## CdGa4O7 (C2/c)
PBEsol results
remark: doubtful
hole mass (harmonic mean over directions): 1.489 m_e

## monoclinic K$_4$TlInCl$_6$ (#12)
BLYP results
computed band gap: 3.54 eV